DFT results

At the SOGGA11 level, the V_Ge (q = 0) defect (site 2 of 3) in Y2CuNi3Ge4 (space group P-4m2) (relative to the pure elements, supercell of 30 atoms) (remark: doubtful: it includes the strain energy of another functional's geometry) shows an energy of formation of 1.1 eV. At the DFT-HSE06 level, the Si_Al defect (next to 4 N) in Al5N4As (space group Cm) (1 out of 15) shows an energy of substitution of 1.6 eV.